Simulation summary

Crystal, Case, Functional, Remark, Initial-state Ga 2p core-level binding energy shift relative to the pristine crystal for an atom 2.7 Å from the defect center [eV], Initial-state Ga 2p core-level binding energy shift relative to the pristine crystal for an atom 2.8 Å from the defect center [eV], Initial-state Ga 2p core-level binding energy shift relative to the pristine crystal for an atom 3.6 Å from the defect center [eV], Initial-state Ga 2p core-level binding energy shift relative to the pristine crystal for an atom 4.1 Å from the defect center [eV], "Initial-state Ga 2p core-level shift (CLS) in binding energy vs. pristine bulk, mean over 3 atoms 4.2 Å from the defect centre [eV]", Initial-state Ga 2p core-level binding energy shift relative to the pristine crystal for an atom 4.8 Å from the defect center [eV]
hexagonal gallium nitride, "Ca-Al pair (Ca_Ga–Al_Ga), q = -1", r²SCAN, "such values missed their lab check, which had only other elements", -0.47, -0.47, -0.47, -0.24, -0.23, -0.28